First-principles data

- B1 YbAs: B3LYP lattice constant a 5.961 Å; vs measured: a = 5.698 Å (NaCl type)